| Formula | Symmetry | Theory | Static dielectric constant |
|---|---|---|---|
| Br3ClZn | #51 | r²SCAN+rVV10 | 7.4 |
| CsHgScSe3 | Pnma | r²SCAN+rVV10 | 18.0 |
| Sc2(CN2)3 | C2/m | r²SCAN+rVV10 | 11.2 |
| BiInSe3 | #160 | r2SCAN meta-GGA | 44.4 |
| MoO7Si2 | #5 | r2SCAN meta-GGA | 4.2 |
| Na2S4SiZn | #82 | r2SCAN meta-GGA | 8.4 |
| In3P3S4Sn4 | #1 | r2SCAN meta-GGA | 23.6 |
| Be2ISb | #122 | r²SCAN+rVV10 | 10.4 |